## a-In–Ga–Zn–O with cation ratio In:Ga:Zn = 3:2:1, H atom (of a hydroxyl; nearest O at 0.965 and 2.20 Å; its O has Zn at 2.01 Å (which has 5 O), Zn at 2.09 Å (6 O), Zn at 2.40 Å (6 O)) at interstitial H (charge -1; as a hydroxyl; nearest metals Zn at 2.4 Å, Zn at 2.6 Å, Ga at 2.7 Å, In at 2.7 Å and In at 3.0 Å)
r2SCAN results
remark: such values missed their lab check, which had only other elements; a learned potential made the glass; metals trap two of the electrons, and in HSE06 such forms are almost never as stable as charge +1; includes a lasting rearrangement of the glass
²H C_Q: 0.297 MHz
η (EFG): 0.04

## non-crystalline In-Ga oxide of metal composition In:Ga = 1:5, H atom (neighbours Ga at 1.67 Å (which has 3 O), In at 1.93 Å (5 O); nearest O at 2.48 and 2.51 Å; H at 1.89 Å) at an O vacancy holding two H (charge 0; as two H on metals; the missing O was bonded to 1 In and 2 Ga; nearest metals Ga at 1.6 Å, Ga at 2.1 Å, In at 2.4 Å, Ga at 3.2 Å and Ga at 3.6 Å)
LAK on r²SCAN geometries results
remark: such values missed their lab check, which had only other elements; a learned potential made the glass
²H C_Q: 0.052 MHz
η (EFG): 0.86

## a-In–Ga–Zn–O with cation ratio In:Ga:Zn = 4:1:1, H atom (neighbours Ga at 1.65 Å (which has 3 O), In at 2.09 Å (5 O); nearest O at 2.64 and 2.67 Å) at an O vacancy holding one H (charge +1; as H on metal; the missing O was bonded to 2 In, 1 Ga and 1 Zn; nearest metals Ga at 1.9 Å, In at 2.3 Å, Zn at 2.5 Å, In at 2.7 Å and In at 3.9 Å)
LAK on r²SCAN geometries results
remark: such values missed their lab check, which had only other elements; a learned potential made the glass
²H C_Q: 0.071 MHz
η (EFG): 0.17

## a-In–Ga–Zn–O with cation ratio In:Ga:Zn = 2:3:1, H atom (neighbours Ga at 1.58 Å (which has 3 O); nearest O at 2.50 and 2.62 Å) at an O vacancy with one H 6.0 Å away (charge -1; as H on metal; the missing O was bonded to 1 In and 2 Ga; the metals nearest to the vacant site are In at 2.0 Å, Zn at 2.3 Å, Ga at 2.5 Å, Ga at 3.0 Å and In at 3.1 Å)
LAK on r²SCAN geometries results
remark: such values missed their lab check, which had only other elements; a learned potential made the glass; it may ionize in a larger cell; metals trap two of the electrons, and in HSE06 such forms are almost never as stable as charge +1
²H C_Q: 0.071 MHz
η (EFG): 0.19

## amorphous In-Ga-Zn oxide (In:Ga:Zn = 3:1:2), H atom (of a hydroxyl; nearest O at 1.005 and 1.62 Å; its O has In at 2.08 Å (which has 6 O), In at 2.13 Å (6 O), Zn at 2.15 Å (5 O)) at interstitial H (charge +1; as a hydroxyl; nearest metals In at 2.5 Å, Ga at 2.5 Å, In at 2.6 Å, In at 2.7 Å and Zn at 2.8 Å)
LAK on r²SCAN geometries results
remark: such values missed their lab check, which had only other elements; a learned potential made the glass
²H C_Q: 0.177 MHz
η (EFG): 0.03

## amorphous InGaZnO4 quenched at 3 K/ps, H atom (neighbours Ga at 1.80 Å (which has 4 O), In at 1.94 Å (4 O); nearest O at 2.44 and 2.56 Å) at interstitial H (charge -1; as H on metal; nearest metals Ga at 1.8 Å, In at 1.9 Å, Ga at 2.6 Å, In at 2.8 Å and Zn at 3.5 Å)
LAK on r²SCAN geometries results
remark: such values missed their lab check, which had only other elements; a learned potential made the glass; usually not the lowest form at this charge; includes a lasting rearrangement of the glass
²H C_Q: -0.033 MHz
η (EFG): 0.78

## non-crystalline Ga-Zn oxide of metal composition Ga:Zn = 1:2, H atom (neighbours Ga at 1.57 Å (which has 3 O), Zn at 1.99 Å (3 O); nearest O at 2.54 and 2.56 Å) at an O vacancy holding two H (charge 0; as two H on metals; the missing O was bonded to 1 Ga and 3 Zn; nearest metals Ga at 1.7 Å, Zn at 2.2 Å, Zn at 2.4 Å, Zn at 2.5 Å and Zn at 3.3 Å)
r2SCAN results
remark: such values missed their lab check, which had only other elements; a learned potential made the glass; includes a lasting rearrangement of the glass
²H C_Q: 0.075 MHz
η (EFG): 0.17

## a-In–Ga–Zn–O with cation ratio In:Ga:Zn = 1:4:1, H atom (of a hydroxyl; nearest O at 1.008 and 1.56 Å; its O has Ga at 1.83 Å (which has 4 O), Zn at 2.01 Å (5 O)) at interstitial H (charge +1; as a hydroxyl; nearest metals Ga at 2.3 Å, Ga at 2.4 Å, Zn at 2.5 Å, Zn at 2.6 Å and Ga at 3.1 Å)
LAK on r²SCAN geometries results
remark: such values missed their lab check, which had only other elements; a learned potential made the glass
²H C_Q: 0.165 MHz
η (EFG): 0.19